Simulation summary

Compound & Space group & Case & Method & Remark & A$_{iso}$(²⁹Si) [MHz] & Axial spin-dipolar term b of the ²⁹Si A-tensor (A∥ = a$_{iso}$ + 2b) [MHz] \\
\hline
diamond cubic silicon & Fd-3m & (Ge$_\text{Si}$–Cr$_\text{i}$) defect complex, charge +1, spin 5/2, about C2v symmetry, nucleus: Si with 4 Si at 2.35 to 2.36 Å, 4.53 Å from the atom with the most spin, mean of 4 alike & r2SCAN on HSE06 geometries & the isotropic part lacks core polarization & -2.88 & -0.19 \\